Simulation summary

Crystal & Symmetry & Method & Refractive index in the long-wavelength limit & Optical permittivity ε$_{opt}$ & n at 589 nm & Double refraction at long wavelengths & 589 nm birefringence & E$_{onset}$ (direct absorption, α = 1/μm) [eV] \\
\hline
Cd$_2$GeSiAs$_4$ & I$\bar{4}$ & r²SCAN+rVV10 shifted to the HSE06 gap & 3.42 & 11.7 & 4.38 & 0.020 & 0.152 & 1.25 \\